{"compound": "amorphous SiO2 with 4.1 OH per nm²", "system": "etch step (*O)Si(OH)3 + H2O(g) + NH3(g) → *OH + NH3(g) + Si(OH)4(g) (H2O breaking the last Si-O back bond, with NH3 as the proton's relay; once the site has reacted with 2 H2O), at the Si that starts bonded to O at 1.60, O at 1.61, O at 1.63 and O at 1.64 Å, whose 1.63 Å bond breaks, 1.45 nm² cell", "method": "transition-state theory on RPBE//r2SCAN+rVV10", "remark": "r2SCAN+rVV10 missed its lab check on barriers; a higher saddle may lie on the way; one patch of a glass that a learned potential made; one site of one small amorphous model; the reference surface relaxed to a lower form; the surface is metastable, as it has a lower form", "log10 of the forward rate constant (s⁻¹) at 25 °C, starting from the adsorbed reactant": -10.3, "log10 of the forward rate constant (s⁻¹) at 250 °C, starting from the adsorbed reactant": -0.7, "log10 of the forward rate constant (s⁻¹) at 600 °C, starting from the adsorbed reactant": 4.4}
{"compound": "H/Ge(001)-(2×1), H-covered everywhere but the reaction site", "system": "reaction GeH2* → Ge* + H2(g) (elimination from an adsorbed fragment; the group's H leaves with one of its own H atoms) bridging the two atoms of one dimer (Ge and Ge), 2.56 nm² slab cell", "method": "transition-state theory on HSE06-D3(BJ)//r2SCAN+rVV10 with a CCSD(T) cluster correction", "remark": "not checked against measurements; the surface rearranged as it relaxed", "base-10 logarithm of the barrier-crossing rate constant in s⁻¹ at 300 °C": 2.8, "base-10 logarithm of the barrier-crossing rate constant in s⁻¹ at 400 °C": 4.3, "base-10 logarithm of the barrier-crossing rate constant in s⁻¹ at 500 °C": 5.5}
{"compound": "OH-terminated amorphous InGaZnO4 (6.9 OH nm⁻²)", "system": "reaction O-H* + InMe2(dmp) → O-InMe(dmp)* + CH4 (first ligand exchange; dmp = 3-dimethylaminopropyl), periodic cell with a 1.16 nm² cross section", "method": "transition-state theory on r2SCAN+rVV10", "remark": "this method missed its lab check on barriers; one patch of a glass that a learned potential made", "log_10 k(100 °C) for barrier crossing by the adsorbed reactant (k in s⁻¹)": 4.2, "log_10 k(200 °C) for barrier crossing by the adsorbed reactant (k in s⁻¹)": 5.9, "log_10 k(300 °C) for barrier crossing by the adsorbed reactant (k in s⁻¹)": 7.0, "log_10 k(400 °C) for barrier crossing by the adsorbed reactant (k in s⁻¹)": 7.7}
{"compound": "Si(100)-(2×1), with one H on each dimer atom", "system": "reaction Si-H* + Ni(iPr-amd)2 → Si-Ni(iPr-amd)* + HiPr-amd (ligand exchange on a hydrogen-ended surface; iPr-amd = N,N'-diisopropylacetamidinato), 1.18 nm² cell", "method": "transition-state theory on rev-vdW-DF2//r2SCAN+rVV10", "remark": "not checked against measurements; a lower path may exist; a spin crossing wasn't calculated; crowded by its periodic images", "base-10 logarithm of the rate constant (s⁻¹) at 100 °C, with the adsorbed state as the initial state": -3.6, "base-10 logarithm of the rate constant (s⁻¹) at 200 °C, with the adsorbed state as the initial state": -0.1, "base-10 logarithm of the rate constant (s⁻¹) at 300 °C, with the adsorbed state as the initial state": 2.2, "base-10 logarithm of the rate constant (s⁻¹) at 400 °C, with the adsorbed state as the initial state": 3.8}
{"compound": "otherwise clean Ge(001)-2×1", "system": "reaction H* + H* → H2(g) (recombinative desorption) at facing atoms of two dimer rows (Ge-H and Sn-H), 2.56 nm² cell", "method": "transition-state theory on HSE06-D3(BJ)//r2SCAN+rVV10", "remark": "r2SCAN+rVV10 missed its lab check on barriers", "base-10 logarithm of the barrier-crossing rate constant in s⁻¹ at 300 °C": 0.2, "base-10 logarithm of the barrier-crossing rate constant in s⁻¹ at 400 °C": 2.2, "base-10 logarithm of the barrier-crossing rate constant in s⁻¹ at 500 °C": 3.6}
{"compound": "β-Si3N4(0001) surface with 6.0 NH2/nm² and 6.0 NH/nm²", "system": "reaction N-H* + B(OEt)3 → N-B(OEt)2* + EtOH (first ligand exchange), periodic cell with a 1.50 nm² cross section", "method": "transition-state theory on HSE06-D3(BJ)//r2SCAN+rVV10 with a ωB97M-V cluster correction", "remark": "r2SCAN+rVV10 missed its lab check on barriers", "log_10 k(100 °C) for barrier crossing by the adsorbed reactant (k in s⁻¹)": -4.9, "log_10 k(200 °C) for barrier crossing by the adsorbed reactant (k in s⁻¹)": -1.3, "log_10 k(300 °C) for barrier crossing by the adsorbed reactant (k in s⁻¹)": 1.1, "log_10 k(400 °C) for barrier crossing by the adsorbed reactant (k in s⁻¹)": 2.8}
{"compound": "otherwise clean GaN(10-10)", "system": "reaction B(C2H5)3(g) + NH2* → NH(B(C2H5)2)* + C2H6(g) (exchange with a surface group; the two bonds swap partners) at a surface Ga atom, a neighbouring N bears H, 1.32 nm² cell", "method": "transition-state theory on ωB97M-V//r2SCAN+rVV10", "remark": "not checked against measurements", "lg(k/s⁻¹), intermediate → TS, at 700 °C": 6.6, "lg(k/s⁻¹), intermediate → TS, at 900 °C": 7.7, "lg(k/s⁻¹), intermediate → TS, at 1100 °C": 8.5}
{"compound": "hydroxylated cubic bixbyite In2O3(111) with 3.4 bridging OH groups per nm²", "system": "reaction O-ZnMe* + H2O → O-Zn(OH)* + CH4 (co-reactant's ligand exchange; following O-H* + ZnMe2 → O-ZnMe* + CH4; the grafted Zn is bonded to one O and one OH of the surface), 1.78 nm² slab cell", "method": "transition-state theory on RPBE//r2SCAN+rVV10", "remark": "r2SCAN+rVV10 missed its lab check on barriers", "base-10 logarithm of the rate constant (s⁻¹) at 400 °C, with the adsorbed state as the initial state": 1.1}
{"compound": "fluorinated α-Al2O3(0001), θ(F) = 15.3 nm⁻²", "system": "ligand transfer F* + SiCl(CH3)3 → Cl* + SiF(CH3)3, which hands Cl to a top Al atom (originally bonded to 3 O and 3 F), lateral cell area of 1.37 nm²", "method": "transition-state theory on r2SCAN+rVV10", "remark": "this method missed its lab check on barriers; a lower path may exist; a surface atom is also pulled from its site", "base-10 logarithm of the forward rate constant in s⁻¹ at 150 °C, with the adsorbed state as the initial state": -19.6, "base-10 logarithm of the forward rate constant in s⁻¹ at 250 °C, with the adsorbed state as the initial state": -13.2, "base-10 logarithm of the forward rate constant in s⁻¹ at 350 °C, with the adsorbed state as the initial state": -8.9}
{"compound": "amorphous Si2N2O surface with 1.7 NH2/nm², 3.4 OH/nm² and 3.4 NH/nm²", "system": "etch step (*NH)2(*O)Si(OH) + H2O(g) + H2O(g) → (*NH)(*O)Si(OH)2 + *NH2 + H2O(g) (H2O breaking the Si-N back bond, with a second H2O as the proton's relay), reacting Si: initial d(Si-O) = 1.62, 1.66 Å, d(Si-N) = 1.70, 1.73 Å, 1.73 Å bond broken, 1.18 nm² supercell", "method": "transition-state theory on RPBE//r2SCAN+rVV10", "remark": "r2SCAN+rVV10 missed its lab check on barriers; its edge-sharing tetrahedra may be unusually reactive; one patch of a glass that a learned potential made; one site of one small amorphous model; the surface is metastable, as it has a lower form", "log10 of the forward rate constant (s⁻¹) at 25 °C, starting from the adsorbed reactant": -17.1, "log10 of the forward rate constant (s⁻¹) at 250 °C, starting from the adsorbed reactant": -5.2, "log10 of the forward rate constant (s⁻¹) at 600 °C, starting from the adsorbed reactant": 1.1}
{"compound": "Si-topped Ge(001)-2×1 under H coverage", "system": "reaction H* + H* → H2(g) (recombinative desorption) at neighbouring atoms of two dimers in one row (Si-H and Si-H), 2.56 nm² slab cell", "method": "transition-state theory on RPBE//r2SCAN+rVV10", "remark": "r2SCAN+rVV10 missed its lab check on barriers", "base-10 logarithm of the barrier-crossing rate constant in s⁻¹ at 300 °C": -4.2, "base-10 logarithm of the barrier-crossing rate constant in s⁻¹ at 400 °C": -1.5, "base-10 logarithm of the barrier-crossing rate constant in s⁻¹ at 500 °C": 0.5}
{"compound": "hydrogen-terminated AlN(000-1) surface", "system": "reaction Mg(C5H5)2(g) + H* → MgC5H5* + C5H6(g) (exchange with a surface group; the molecule's C atom bonds to the surface group's H atom, and the rest of the molecule stays on the surface) at a surface N atom, θ(H) = 3/4, in-plane cell area 1.00 nm²", "method": "transition-state theory on r2SCAN+rVV10", "remark": "not checked against measurements; crowded by its periodic images", "base-10 logarithm of the rate constant (s⁻¹) at 1100 °C, with the adsorbed state as the initial state": 8.7, "base-10 logarithm of the rate constant (s⁻¹) at 1350 °C, with the adsorbed state as the initial state": 9.5, "base-10 logarithm of the rate constant (s⁻¹) at 1600 °C, with the adsorbed state as the initial state": 10.0}
{"compound": "Ta(110) clean surface", "system": "reaction NH3 → NH2* + H* (dissociative adsorption), 1.23 nm² slab cell", "method": "transition-state theory on r2SCAN+rVV10", "remark": "this method missed its lab check on barriers", "base-10 logarithm of the rate constant (s⁻¹) at 100 °C, with the adsorbed state as the initial state": 6.5, "base-10 logarithm of the rate constant (s⁻¹) at 200 °C, with the adsorbed state as the initial state": 7.7, "base-10 logarithm of the rate constant (s⁻¹) at 300 °C, with the adsorbed state as the initial state": 8.5, "base-10 logarithm of the rate constant (s⁻¹) at 400 °C, with the adsorbed state as the initial state": 9.0}
{"compound": "Au(111) clean surface", "system": "reaction H2O → OH* + H* (dissociative adsorption), 1.16 nm² slab cell", "method": "transition-state theory on r2SCAN+rVV10", "remark": "this method missed its lab check on barriers", "base-10 logarithm of the rate constant (s⁻¹) at 300 °C, with the adsorbed state as the initial state": -3.2, "base-10 logarithm of the rate constant (s⁻¹) at 400 °C, with the adsorbed state as the initial state": -1.1}
{"compound": "hydrogen-terminated InN(0001) surface", "system": "reaction N2H4(g) + H* → N2H3* + H2(g) (exchange with a surface group; the molecule's H atom bonds to the surface group's H atom, and the rest of the molecule stays on the surface) at a surface In atom, θ(H) = 3/4, in-plane cell area 1.30 nm²", "method": "transition-state theory on HSE06-D3(BJ)//r2SCAN+rVV10", "remark": "not checked against measurements; other bonds change too", "base-10 logarithm of the rate constant (s⁻¹) at 400 °C, with the adsorbed state as the initial state": 6.8, "base-10 logarithm of the rate constant (s⁻¹) at 550 °C, with the adsorbed state as the initial state": 8.0, "base-10 logarithm of the rate constant (s⁻¹) at 700 °C, with the adsorbed state as the initial state": 8.8}
{"compound": "bare m-ZrO2(-111) surface", "system": "ligand transfer O* + TiF4 → O-TiF3* + F*, which hands F to a top Zr atom (originally bonded to 6 O), lateral cell area of 1.33 nm²", "method": "transition-state theory on r2SCAN+rVV10", "remark": "not checked against measurements", "base-10 logarithm of the forward rate constant in s⁻¹ at 150 °C, with the adsorbed state as the initial state": 9.6, "base-10 logarithm of the forward rate constant in s⁻¹ at 250 °C, with the adsorbed state as the initial state": 10.4, "base-10 logarithm of the forward rate constant in s⁻¹ at 350 °C, with the adsorbed state as the initial state": 10.9}
{"compound": "clean InAs(001) β2(2×4)", "system": "reaction AsH2C(CH3)3(g) → AsHC(CH3)3* + H* (dissociative adsorption) at the two atoms of one dimer (bare As and bare As), top dimer, 2.96 nm² surface cell", "method": "transition-state theory on rev-vdW-DF2//r2SCAN+rVV10", "remark": "r2SCAN+rVV10 missed its lab check on barriers; the adsorbed state is at another site", "base-10 logarithm of the rate constant (s⁻¹) at 400 °C, with the adsorbed state as the initial state": 3.5, "base-10 logarithm of the rate constant (s⁻¹) at 550 °C, with the adsorbed state as the initial state": 5.2, "base-10 logarithm of the rate constant (s⁻¹) at 700 °C, with the adsorbed state as the initial state": 6.4}
{"compound": "hydroxylated anatase TiO2(001), OH_t density = 4.7 nm⁻² (t = terminal)", "system": "reaction O-H* + Sn(NMe2)4 → O-Sn(NMe2)3* + HNMe2 (first ligand exchange), 1.28 nm² slab cell", "method": "transition-state theory on ωB97M-V//r2SCAN+rVV10", "remark": "r2SCAN+rVV10 missed its lab check on barriers; a barrierless path may exist; a higher saddle may lie on the way; the saddle covers only a later part of the step", "log k (base 10, s⁻¹) relative to the beginning of the reaction pathway, T = 100 °C": 11.7, "log k (base 10, s⁻¹) relative to the beginning of the reaction pathway, T = 200 °C": 12.0, "log k (base 10, s⁻¹) relative to the beginning of the reaction pathway, T = 300 °C": 12.1}
{"compound": "zb-ZnS(110) at one H2S per top-layer Zn, with 1/3 of the H2S dissociated into SH and H", "system": "reaction S-H* + TiCl4 → S-TiCl3* + HCl (first ligand exchange), 1.22 nm² slab cell", "method": "transition-state theory on rev-vdW-DF2//r2SCAN+rVV10", "remark": "r2SCAN+rVV10 missed its lab check on barriers; the reference surface relaxed to a lower form", "base-10 logarithm of the rate constant (s⁻¹) at 300 °C, with the adsorbed state as the initial state": 6.5, "base-10 logarithm of the rate constant (s⁻¹) at 400 °C, with the adsorbed state as the initial state": 7.4}
{"compound": "otherwise clean GaAs(001) with the β2(2×4) reconstruction", "system": "reaction AsH2C(CH3)3(g) + Cl* → AsHC(CH3)3* + HCl(g) (exchange with a surface group; the molecule's H atom bonds to the surface group's Cl atom, and the rest of the molecule stays on the surface) at a surface Ga atom at the trench's edge, neighbouring As site occupied by H, cell area 2.55 nm²", "method": "transition-state theory on rev-vdW-DF2//r2SCAN+rVV10", "remark": "not checked against measurements; a higher saddle may lie on the way; a lower path may exist; the barrier may be largely the molecule's release from another site", "base-10 logarithm of the rate constant (s⁻¹) at 400 °C, with the adsorbed state as the initial state": -1.0, "base-10 logarithm of the rate constant (s⁻¹) at 550 °C, with the adsorbed state as the initial state": 1.6, "base-10 logarithm of the rate constant (s⁻¹) at 700 °C, with the adsorbed state as the initial state": 3.3}
{"compound": "bare monoclinic WO3(001)", "system": "reaction WF6 → WF5* + F* (dissociative adsorption), 1.08 nm² cell", "method": "transition-state theory on r2SCAN+rVV10", "remark": "this method missed its lab check on barriers", "base-10 logarithm of the rate constant (s⁻¹) at 300 °C, with the adsorbed state as the initial state": 7.3, "base-10 logarithm of the rate constant (s⁻¹) at 400 °C, with the adsorbed state as the initial state": 7.8}